Simulation summary

At the r²SCAN level, Nb₃Sb₂S₆ in P6₃/mcm shows an elastic modulus c11 of 149 GPa, an elastic modulus c12 of 47.5 GPa, an elastic modulus c13 of 25.0 GPa, an elastic modulus c33 of 158 GPa and an elastic modulus c44 of 9.9 GPa.

At the r²SCAN level, Mo₂Sc in Fd3̄m shows an elastic modulus c11 of 227 GPa, an elastic modulus c12 of 138 GPa and an elastic modulus c44 of 59.9 GPa.

According to r²SCAN, CuIr₂La₂Si₃ in Amm2 has an elastic modulus c11 of 254 GPa, an elastic modulus c12 of 96.8 GPa, an elastic modulus c13 of 71.5 GPa, an elastic modulus c22 of 240 GPa, an elastic modulus c23 of 80.2 GPa and an elastic modulus c33 of 199 GPa.

At the r²SCAN level, Ca3Pd3Cu in Cmcm shows an elastic modulus c11 of 95.2 GPa, an elastic modulus c12 of 48.9 GPa, an elastic modulus c13 of 50.8 GPa, an elastic modulus c22 of 91.8 GPa, an elastic modulus c23 of 53.2 GPa and an elastic modulus c33 of 90.6 GPa.

According to r2SCAN+U, NiGeB₂O₆ in R3̄ has an elastic modulus c15 of 0.6 GPa.

According to r2SCAN+U, MoP₄O₁₂ in P1̄ has an elastic modulus c45 of 1.3 GPa, an elastic modulus c46 of 20.1 GPa and an elastic modulus c56 of -14.9 GPa.

At the r²SCAN level, Na3Ba2B6O12F in P63/m shows an elastic modulus c11 of 116 GPa, an elastic modulus c12 of 45.8 GPa, an elastic modulus c13 of 30.6 GPa, an elastic modulus c33 of 77.6 GPa and an elastic modulus c44 of 7.8 GPa.

At the r²SCAN level, LBO (LiB₃O₅) shows an elastic modulus c11 of 113 GPa, an elastic modulus c12 of 41.4 GPa, an elastic modulus c13 of 75.7 GPa, an elastic modulus c22 of 191 GPa, an elastic modulus c23 of 74.3 GPa and an elastic modulus c33 of 122 GPa.

At the r2SCAN+U level, Li4MnTiO6 in C2 shows an elastic modulus c46 of -20.8 GPa.

According to r²SCAN, Rh₃GeB in P4/mbm has an elastic modulus c11 of 296 GPa, an elastic modulus c12 of 207 GPa, an elastic modulus c13 of 150 GPa, an elastic modulus c33 of 445 GPa, an elastic modulus c44 of 69.2 GPa and an elastic modulus c66 of 95.9 GPa.

At the r²SCAN level, MoNbTa₁₄ in Cmmm shows an elastic modulus c11 of 289 GPa, an elastic modulus c12 of 161 GPa, an elastic modulus c13 of 161 GPa, an elastic modulus c22 of 290 GPa, an elastic modulus c23 of 160 GPa and an elastic modulus c33 of 296 GPa.

At the r²SCAN level, Sr2Ir2In in C2/c shows an elastic modulus c44 of 32.8 GPa, an elastic modulus c55 of 38.5 GPa, an elastic modulus c66 of 33.7 GPa, an elastic modulus c15 of -17.7 GPa, an elastic modulus c25 of -1.9 GPa and an elastic modulus c35 of -2.1 GPa.

According to r2SCAN+rVV10, C₁₃H₁₅BrO₃ in P2₁ has an elastic modulus c46 of 1.7 GPa.

According to r²SCAN, SnSc₆Ge₂Se₃ in C2/m has an elastic modulus c11 of 158 GPa, an elastic modulus c12 of 35.2 GPa, an elastic modulus c13 of 31.8 GPa, an elastic modulus c22 of 127 GPa, an elastic modulus c23 of 65.1 GPa and an elastic modulus c33 of 133 GPa.

According to r2SCAN+rVV10, TiP2Se6 in R3 has an elastic modulus c15 of 2.5 GPa.

According to r²SCAN, In₃Sr₄Ge in Pmm2 has an elastic modulus c44 of 16.6 GPa, an elastic modulus c55 of 26.4 GPa and an elastic modulus c66 of 31.6 GPa.

According to r²SCAN, HfNbC in Pmn21 has an elastic modulus c44 of 157 GPa, an elastic modulus c55 of 126 GPa and an elastic modulus c66 of 132 GPa.

At the r²SCAN level, brannerite-type V₂ZnO₆ shows an elastic modulus c11 of 138 GPa, an elastic modulus c12 of 83.3 GPa, an elastic modulus c13 of 30.0 GPa, an elastic modulus c22 of 231 GPa, an elastic modulus c23 of 79.4 GPa and an elastic modulus c33 of 86.8 GPa.

According to r²SCAN, Zn₃LaCa in Cmcm has an elastic modulus c11 of 39.2 GPa, an elastic modulus c12 of 31.9 GPa, an elastic modulus c13 of 35.4 GPa, an elastic modulus c22 of 73.2 GPa, an elastic modulus c23 of 36.8 GPa and an elastic modulus c33 of 90.7 GPa.

At the r²SCAN level, Cu₃Si in C2/m shows an elastic modulus c46 of 14.1 GPa.

According to r2SCAN+rVV10, C7H5N3O2 in P-1 has an elastic modulus c44 of 19.3 GPa, an elastic modulus c55 of 6.9 GPa, an elastic modulus c66 of 8.8 GPa, an elastic modulus c14 of 1.5 GPa, an elastic modulus c15 of 0.7 GPa and an elastic modulus c16 of 0.5 GPa.

According to r2SCAN+rVV10, GaAuBa₂N in P2₁/m has an elastic modulus c44 of 17.3 GPa, an elastic modulus c55 of 19.2 GPa, an elastic modulus c66 of 15.2 GPa, an elastic modulus c15 of -1.0 GPa, an elastic modulus c25 of -4.3 GPa and an elastic modulus c35 of 5.2 GPa.

At the r²SCAN level, AgSeF₅ in Cc shows an elastic modulus c11 of 28.8 GPa, an elastic modulus c12 of 9.4 GPa, an elastic modulus c13 of 19.0 GPa, an elastic modulus c22 of 19.6 GPa, an elastic modulus c23 of 10.4 GPa and an elastic modulus c33 of 45.8 GPa.

According to r²SCAN, Ca(AsF6)F in P-1 has an elastic modulus c45 of -2.7 GPa, an elastic modulus c46 of 3.5 GPa and an elastic modulus c56 of -1.5 GPa.